Computed values

According to rMS-RPBEl, orthorhombic NbVFe in Imma has a volume of 14 Å³/atom.

According to PBEsol, Sc3SeP2 in Immm has a density of states within about 0.2 eV of the Fermi level of 0.286 states/eV per atom, a shear modulus (Hill average) of 68.16 GPa, a Young's modulus (Hill average) of 166.7 GPa, a Poisson's ratio (Hill average) of 0.223, a longitudinal speed of sound in a polycrystal of 6.821 km/s and a transverse speed of sound in a polycrystal of 4.074 km/s.

At the r²SCAN level, trigonal PtPbPO₆ in P312 (at the lattice parameters of PtPbAsO₆) shows a density of states within about 0.2 eV of the Fermi level of 0.686 states/eV per atom.

At the r²SCAN level, cubic TiPdNiGa in F4̄3m (remark: without LO-TO splitting) shows a highest zone-center phonon frequency of 231 cm-1.

According to PBEsol, tetragonal BeNaAgSiSe₄ in I4̄ has a static dielectric constant of 10.

According to HSE06, alpha-Rh₂As has a volume of 15 Å³/atom.

According to HSE06, In2Al2PAs3 in P3m1 (+1.2% biaxial strain in the (10-10) plane) has a lattice constant c of 13.71 Å, a density of 4.422 g/cm³, a mean distance to the nearest neighbour of 2.484 Å, a shortest distance from Al to its first shell of neighbours of 2.390 Å, a longest distance from Al to its first shell of neighbours of 2.518 Å and a strain normal to the (10-10) plane of -0.786 %.

At the r2SCAN+rVV10 level, In4N2AsSb in Pmm2 shows a density of states within about 0.2 eV of the Fermi level of 0.146 states/eV per atom.

At the r²SCAN level, trigonal Ta₂RuV₂N₅ in P3m1 shows a formation energy of -0.8 eV/atom.

According to HSE06, C15 NbCr2 in Fd-3m (-2.4% uniaxial strain along [110]) has a lowest optical phonon at the zone centre (negative if imaginary) of 196.4 cm⁻¹.

According to HSE06, In3SbTe2 in Immm (at 2 GPa) (remark: without LO-TO splitting) has a highest zone-center phonon frequency of 139 cm-1.

According to HSE06, rhombohedral ordered In₀.₈Al₀.₂As in R3m (at the lattice parameters of In₄AlP₅) has a computed smallest direct gap of 1.304 eV.

At the PBEsol level, monoclinic ZnCd₂C₃N₆ in C2/m (pressure: 16 GPa) (remark: without LO-TO splitting) shows a highest zone-center phonon frequency of 2127 cm-1.

According to HSE06, Ga2Al5As2Sb5 in R3m (remark: without LO-TO splitting) has a highest zone-center phonon frequency of 365 cm-1.

According to HSE06, Mg5Au in P4/mmm has a formation energy of -0.2 eV/atom.

At the PBEsol level, Ca2MgNBi in P4/mmm (remark: doubtful: the cell and its end members may not have kept one structure) shows an energy of mixing from Ca3NBi and Mg3NBi in the Pm-3m structure of -5.275 meV/atom.

At the r²SCAN level, monoclinic SrZrAsPO₈ in Cm (remark: doubtful) shows a mean electron effective mass of 1.46 m_e.

At the PBEsol level, LiTaIrAl in F-43m (at 8 GPa) shows a lowest optical phonon at the zone centre (negative if imaginary) of 187.3 cm⁻¹ and a birefringence (extraordinary less ordinary index) of 0.000.

At the PBEsol level, In8Bi3P5 in I-4m2 shows a volume of 30 Å³/atom.

At the PBEsol level, cubic Ba₂AlTaO₆ in Fm3̄m shows a computed smallest direct gap of 3.603 eV.

At the r²SCAN level, monoclinic W₅Ru₃ in Pm shows a computed band gap of 0.0 eV.

At the WC level, tetragonal MnAu₄ in I4/m shows a net magnetic moment of 0.8 μB/atom. In experiments on MnAu4 (I4/m), the saturation moment per atom is 0.83 μB (macroscopic magnetization).

At the PBEsol+D3(BJ)+U level, tetragonal SrCu₂SiS₄ in I4̄2m (remark: doubtful) shows a mean electron effective mass of 0.48 m_e.

According to rVV10, trigonal ordered SnW₀.₅Mo₀.₅S₄ in P3m1 has a lowest optical phonon at the zone centre (negative if imaginary) of -42.83 cm⁻¹.